Calculated properties

| Compound | Space group | System | Method | Remark | Result |
|---|---|---|---|---|---|
| Ga5In2P6As | No. 1 | Sn_In (next to 2 As and 2 P), 1 of 4 replaced | PBEsol | doubtful | substitution energy E_sub 1.00 eV |
| CsO3 | P21/c | (001) surface, 7.7 Å film | PBEsol | doubtful: the cells may differ in a second way, such as a distortion that only some of them made, so their differences needn't come from the stated change | ionization potential 3.96 eV |
| Mg4RbCs3P4 | No. 107 | - | TPSS | doubtful: it includes the strain energy of another functional's geometry | formation energy per atom -0.69 eV/atom |
| Ba2MgAsSb | Cmc21 | (100) surface, 9.5 Å film | HSE06 | - | mean distance to the closest neighbouring atom 2.932 Å; separation of the film's two opposite outermost atomic planes 8.089 Å; closest atom–atom distance 2.558 Å |
| RhTa2 | No. 140 | - | PBEsol | - | D(E) averaged from about 0.2 eV below to about 0.2 eV above E_F 0.711 states/eV per atom |
| dinickel boride (Ni2B) | No. 225 | - | PET-OMat-S (machine-learned potential) | without LO-TO splitting | highest optical phonon frequency at Γ 484 cm⁻¹ |
| RbP2H3O6 | No. 2 | - | r²SCAN+rVV10 | doubtful: it includes the strain energy of another functional's geometry | formation energy per atom -1.87 eV/atom |
| Cu3Au-type Cu3Pd | - | (311) surface plane, 6.6 Å thick layer | HISS | - | E_vac − E_F 4.57 eV |
| Sn2Zn2NAs3 | No. 1 | - | HLE16 | - | computed VBM–CBM gap 0.00 eV |
| InSb2S4F | - | As substituting for Sb (5-fold site) in a sheet, 1 in 8 | PBEsol | - | computed width of the largest electronic gap close to E_F 1.771 eV; computed E_gap (HOMO-LUMO) 1.771 eV |
| YLa2Mg5 | No. 139 | - | r2SCAN | - | D(E) averaged from about 0.2 eV below to about 0.2 eV above E_F 0.824 states/eV per atom |
| Sc2S | No. 129 | (110) surface plane, 10.2 Å thick layer | r2SCAN | - | E_vac − E_F 3.08 eV |
| CoRh5Mo2 | No. 38 | N_i[0], periodic cell with 32 atoms | HISS | - | maximum local spin moment 2.331 μ_B |
| Cu2AuRh | No. 123 | - | r2SCAN | - | cell parameter a 2.782 Å; c 7.063 Å; calculated density 12.97 g/cc; mean distance to the closest neighbouring atom 2.615 Å; closest atom–atom distance 2.586 Å |
| CrMoAs2P2 | No. 8 | - | HSE06 | - | atomic volume 14.4 Å^3/atom |
| Ga2Ir2La | No. 129 | - | MS-PBEl | - | D(E) averaged from about 0.2 eV below to about 0.2 eV above E_F 0.444 states/eV per atom |